Computed values

## (101)-oriented alpha-cristobalite SiO<sub>2</sub> with a silanol number of 4.9 OH/nm2 (all single silanols), reaction O-H* + SiMe(OMe)3 + MeNH2 → O-SiMe(OMe)2* + MeOH + MeNH2 (first ligand exchange), in-plane supercell area of 1.63 nm²
RPBE//r2SCAN+rVV10 results
remark: not checked against measurements
co-adsorption energy of both molecules before reaction (negative if bound): -0.49 eV
reaction energy (from the separated reactants to the separated products): -0.12 eV
reaction energy (from the separated reactants to the separated products, at the best site found): -0.22 eV
reaction energy (from the separated reactants to the adsorbed products, before desorption): 0.07 eV
desorption energy of both gaseous products: -0.19 eV